crystal & space group & case & method & remark & result \\
\hline
N out-diffusion at the Ta(110) surface & - & N coverage 1.6 nm⁻², lowest-energy subsurface site (depth ≤ 2.15 Å) → lowest-energy adsorption site & BEEF-vdW + harmonic transition-state theory on rescaled rev-vdW-DF2 geometries and vibrations & - & log10 of the rate constant in s⁻¹ (200 °C) 5.6; log10 of the rate constant in s⁻¹ (300 °C) 6.9; log10 of the rate constant in s⁻¹ (400 °C) 7.9 \\
diamond cubic silicon & Fd-3m & C_Si-Al_Si associate, energetically preferred configuration in each charge state & HSE & - & change in formation energy at a hydrostatic volume change of -1.5% (charge -1, Fermi level at the valence band top) -194 meV; change in formation energy at a hydrostatic volume change of +1.5% (charge -1, Fermi level at the valence band top) 185 meV; change in formation energy at -2% biaxial strain in the (001) plane in the most favourable orientation (charge -1, Fermi level at the valence band top) -432 meV; change in formation energy at +2% biaxial strain in the (001) plane in the most favourable orientation (charge -1, Fermi level at the valence band top) 132 meV; change in formation energy at -1% strain under uniaxial stress along [110] in the most favourable orientation (charge -1, Fermi level at the valence band top) -154 meV; change in formation energy at +1% strain under uniaxial stress along [110] in the most favourable orientation (charge -1, Fermi level at the valence band top) 29 meV \\
decomposition of surface-bound CH3OH to surface-bound CH3O and hydrogen adatom on Ru(10-15) & - & - & harmonic transition-state theory on rev-vdW-DF2 & this method missed its lab check on barriers & log10 of the forward rate constant in s⁻¹ (200 °C) 10.6; log10 of the forward rate constant in s⁻¹ (300 °C) 11.0; log10 of the forward rate constant in s⁻¹ (400 °C) 11.3; log10 of the backward rate constant in s⁻¹ (300 °C, per site at unit coverages) 3.0; log10 of the reaction probability per collision from the gas (300 °C) 0.0 \\
non-crystalline In–Ga–Zn oxide with [In]:[Ga]:[Zn] = 4:2:3 & - & O atom (bonded to 1 In and 2 Ga; 3.79 Å from the defect) at an O vacancy holding one H (charge -1; as H on metal; the missing O was bonded to 2 In and 1 Zn; nearest metals In at 1.7 Å, In at 2.1 Å, Zn at 2.1 Å, In at 3.4 Å and In at 3.5 Å) & r²SCAN & such values missed their lab check; a learned potential made the glass; metals trap two of the electrons, and in HSE06 such forms are almost never as stable as charge +1 & quadrupole coupling C_Q of ¹⁷O 3.82 MHz; field-gradient asymmetry η 0.67 \\
oxygen-vacancy–hydrogen complex near the interface of an amorphous Al2O3 film on amorphous InGa3Zn2O8 & - & distance from interface 1 into the amorphous InGa3Zn2O8: 1.1 Å & HSE & one site in one model & net spin moment (charge state +1) 0.00 μB; length of the H atom's shortest bond, to Ga (charge state +1) 1.567 Å; intrinsic atomic orbital (IAO) charge of the H atom (charge state +1) -0.17 e \\
B at the coincidence interface of Mo(110) with TiN(001) & - & one solute atom per 0.84 nm², matched at 12:10 surface cells, rotated by 26.2°, TiN strained by -1.9% and -4.1% & r²SCAN & this method missed its lab check; an idealized interface, with no sites tried inside the TiN; the fracture surfaces are metastable & Rice-Wang change in the work of separation per solute atom (negative if embrittling) (solute on the Mo fracture surface) 1.07 eV; change in the work of separation per area (solute on the Mo fracture surface) 0.20 J/m² \\
clean copper (111) surface & - & reaction Ta(NMe2)5 → Ta(NMe2)4* + NMe2* (Ta(NMe2)5 = pentakis(dimethylamido)tantalum), slab cell with a surface area of 0.88 nm² & rev-vdW-DF2//r2SCAN+rVV10 & r2SCAN+rVV10 missed its lab check on barriers; crowded by its periodic images & activation barrier (from the adsorbed state) 1.39 eV; transition-state energy (relative to the separated reactants) 0.36 eV \\
α-quartz SiO2(0001) with 9.7 geminal silanols per nm², after adsorbing 5.6 HF per nm² & - & reaction HF(g) → HF(surface, split or whole), 1.44 nm² cell & r2SCAN+rVV10 & not checked against measurements & mean reaction energy (from zero up to this coverage) -0.75 eV; mean reaction energy (from 4.2 per nm² up to this coverage) -0.67 eV \\